Simulation summary

Q: What does RPBE ΔSCF on r2SCAN+rVV10 geometries give for a surface Co atom (bonded to 9 Co, and to C of the adsorbate; 0.2 Å above the adsorbate-free surface's top heavy atom; one of 3 alike) beside intact adsorbed tricarbonyl(1,3-cyclohexadiene)ruthenium on adsorbate-free Co(0001) (adsorbed at a surface density of 1.19 × 10¹⁴ per cm²) (remark: its lab check passed, but had no case like this; its calibration, in a metal, may not carry over; about the mean of a spin-split line)?
A: The Co 2p3/2 core-level binding energy relative to E_F (calibrated against one experimental peak) is 778.22 eV.